Crystal; Case; Theory; Remark; Result
monoclinic (P21/c) HfO2 with Ce on 9.38% of the cation sites; stress-free, one quasi-random Hf29Ce3O64 cell; LDA; -; "average low-frequency dielectric constant at constant strain 18.8; lowest principal clamped static permittivity ε^S 15.7; intermediate principal value of the clamped static dielectric tensor 19.3; largest principal static dielectric constant at fixed strain 21.4"
clean TiN(100); reaction MoCp2H2 → MoH2(C5H5)* + C5H5* (MoCp2H2 = bis(cyclopentadienyl)dihydridomolybdenum), 1.16 nm² cell; RPBE//r2SCAN+rVV10; "r2SCAN+rVV10 missed its lab check on barriers; a higher saddle may lie on the way; crowded by its periodic images; the adsorbed molecule has a nearly broken bond"; energy barrier with respect to the adsorbed state 0.03 eV